Calculated properties

Ti3CN2 (Immm, orthorhombic), -1.2% biaxial strain in the (010) plane | MACE-MPA-0 (machine-learned potential) | E(ε) − E(0): 6.009 meV atom⁻¹ | average of the two in-plane principal stresses (tension taken as positive): -8.557 GPa
Ti3TaNb2C6 (P2/m, monoclinic), +4.5% shear strain between [100] and [001] | PET-OMat-S (machine-learned potential) | E(ε) − E(0): 13.02 meV atom⁻¹ | stress in shear: 8.533 GPa
SnGeS4, 2D form, -2% uniaxial strain in its plane, at right angles to a shortest lattice vector | PET-MAD-S 1.6+D3(BJ) (machine-learned potential) | E(ε) − E(0): 3.441 meV atom⁻¹ | σ2D (uniaxial, tensile positive): -1.539 N/m
NaMgBO3 (C2/c, monoclinic), +1% uniaxial strain along [100] | CHGNet 0.3.0 (machine-learned potential) | E(ε) − E(0): 0.497 meV atom⁻¹ | σ_uniaxial (tensile > 0): 1.481 GPa
HfZrCN (P-6m2, hexagonal), -3% biaxial strain in the (0001) plane, other dimensions held | DFT-PBEsol (remark: doubtful: it includes the strain energy of another functional's geometry) | E(ε) − E(0): 12.34 meV atom⁻¹
ScIn2YN4 (P3m1), +3% biaxial strain in the (11-20) plane, other dimensions held | DFT (r2SCAN) (remark: doubtful) | E(ε) − E(0): 22.37 meV atom⁻¹
α-silver antimony sulfide (C2/c, monoclinic), -1.5% uniaxial strain along [001] | MACE-MPA-0 (machine-learned potential) | E(ε) − E(0): 0.541 meV atom⁻¹ | σ_uniaxial (tensile > 0): -0.467 GPa
LaOBiS2, 2D form, +2% biaxial strain in its plane | PET-MAD-S 1.6+D3(BJ) (machine-learned potential) | E(ε) − E(0): 8.079 meV atom⁻¹ | mean normal membrane stress (tension positive): 3.790 N/m
MgFeO2 (Pmmm), +1% biaxial strain in the (001) plane, other dimensions held | MACE-MPA-0 (machine-learned potential) (remark: doubtful) | E(ε) − E(0): 1.922 meV atom⁻¹ | average of the two in-plane principal stresses (tension taken as positive): 2.858 GPa
Ti4CN3 (C2/m, monoclinic), -0.8% uniaxial strain along [100] | PET-OMat-S (machine-learned potential) | E(ε) − E(0): 0.793 meV atom⁻¹ | σ_uniaxial (tensile > 0): -3.253 GPa
CdHgZn2Se4 (P3m1), +3% biaxial strain in the (0001) plane, other dimensions held | Stillinger-Weber (force field) | E(ε) − E(0): 20.43 meV atom⁻¹ | average of the two in-plane principal stresses (tension taken as positive): 4.117 GPa
antimony telluride (Sb2Te3) (R-3m, rhombohedral), +1.5% uniaxial strain along [11-20], other dimensions held | PET-OMAD-S+D3(BJ) (machine-learned potential) | E(ε) − E(0): 1.536 meV atom⁻¹ | σ_uniaxial (tensile > 0): 1.089 GPa
rhombohedral antimony, +1.5% biaxial strain in the (11-20) plane | DFT-PBEsol (remark: doubtful) | E(ε) − E(0): 2.722 meV atom⁻¹
ZrTi3N4 (C2/m, monoclinic), -0.75% uniaxial strain along [001] | GFN1-xTB (tight binding) | E(ε) − E(0): 0.464 meV atom⁻¹ | σ_uniaxial (tensile > 0): -2.253 GPa
disilicon dinitride oxide (Si2N2O) (Cmc2_1, orthorhombic), -2% biaxial strain in the (001) plane | PET-OMat-S (machine-learned potential) | E(ε) − E(0): 9.407 meV atom⁻¹ | average of the two in-plane principal stresses (tension taken as positive): -5.791 GPa
SrAu5 (P6/mmm, hexagonal), +0.75% uniaxial strain along [0001] | PET-OMat-S (machine-learned potential) | E(ε) − E(0): 0.186 meV atom⁻¹ | σ_uniaxial (tensile > 0): 0.383 GPa
Ti2ZrSnO8 (I-4), +2.4% uniaxial strain along [001], other dimensions held | PET-OMAD-S+D3(BJ) (machine-learned potential) | E(ε) − E(0): 4.645 meV atom⁻¹ | σ_uniaxial (tensile > 0): 5.673 GPa
SnSi2Ge3 (I-4m2, tetragonal), -0.75% biaxial strain in the (001) plane | DFT (LDA) | E(ε) − E(0): 1.087 meV atom⁻¹ | average of the two in-plane principal stresses (tension taken as positive): -1.006 GPa
Th2N2BrCl (P2_1/m, monoclinic), -1.5% biaxial strain in the (001) plane | DFT (r2SCAN) | E(ε) − E(0): 3.886 meV atom⁻¹ | average of the two in-plane principal stresses (tension taken as positive): -2.093 GPa
Ag4VO4 (I-4), +1% biaxial strain in the (100) plane | PET-OMat-S (machine-learned potential) | E(ε) − E(0): 0.829 meV atom⁻¹ | average of the two in-plane principal stresses (tension taken as positive): 0.832 GPa
Sc2O2Te (I4/mmm, tetragonal), +1% uniaxial strain along [001] | DFT-PBE | E(ε) − E(0): 0.620 meV atom⁻¹ | σ_uniaxial (tensile > 0): 1.303 GPa
In4PAs2Sb (R3m, rhombohedral), -2.25% biaxial strain in the (0001) plane, other dimensions held | PET-OMat-S (machine-learned potential) | E(ε) − E(0): 10.97 meV atom⁻¹ | average of the two in-plane principal stresses (tension taken as positive): -2.703 GPa
NaSbBr2Cl2 (Pm, monoclinic), +3% biaxial strain in the (100) plane | PBE+D3(BJ) | E(ε) − E(0): 4.733 meV atom⁻¹ | average of the two in-plane principal stresses (tension taken as positive): 0.854 GPa
Ca2Mg4AsBi3 (Cm, monoclinic), +2.4% uniaxial strain along [001], other dimensions held | MACE-MPA-0 (machine-learned potential) | E(ε) − E(0): 3.289 meV atom⁻¹ | σ_uniaxial (tensile > 0): 1.502 GPa
Ga3AlPAs3 (Amm2, orthorhombic), +1.6% uniaxial strain along [010], other dimensions held | GFN1-xTB (tight binding) | E(ε) − E(0): 1.654 meV atom⁻¹ | σ_uniaxial (tensile > 0): 1.474 GPa
AgAl (R-3m, rhombohedral), +2.4% uniaxial strain along [0001], other dimensions held | SevenNet-0 (machine-learned potential) | E(ε) − E(0): 4.944 meV atom⁻¹ | σ_uniaxial (tensile > 0): 3.655 GPa
Ga3AsP2O12 (C2, monoclinic), +0.8% biaxial strain in the (100) plane | MACE-MPA-0+D3(BJ) (machine-learned potential) | E(ε) − E(0): 0.411 meV atom⁻¹ | average of the two in-plane principal stresses (tension taken as positive): 0.611 GPa
TiHfSi (P6_3/mmc, hexagonal), +1.2% biaxial strain in the (0001) plane | DFT-PBEsol | E(ε) − E(0): 4.679 meV atom⁻¹ | average of the two in-plane principal stresses (tension taken as positive): 3.745 GPa
SrPbTi2O6 (Fm-3m, cubic), -1% biaxial strain in the (001) plane | MACE-MPA-0 (machine-learned potential) | E(ε) − E(0): 2.558 meV atom⁻¹ | average of the two in-plane principal stresses (tension taken as positive): -3.359 GPa
MgMnSe2 (Cm), +1% biaxial strain in the (001) plane | PET-OMat-S+D3(BJ) (machine-learned potential) | E(ε) − E(0): 0.900 meV atom⁻¹ | average of the two in-plane principal stresses (tension taken as positive): 0.561 GPa
NbWCr2N2 (P4/nmm, tetragonal), -0.75% biaxial strain in the (100) plane | MACE-MPA-0 (machine-learned potential) | E(ε) − E(0): 1.584 meV atom⁻¹ | average of the two in-plane principal stresses (tension taken as positive): -3.141 GPa
HfSnS2Se2 (Pm, monoclinic), +0.8% biaxial strain in the (100) plane | PBE+D3(BJ) | E(ε) − E(0): 1.145 meV atom⁻¹ | average of the two in-plane principal stresses (tension taken as positive): 0.981 GPa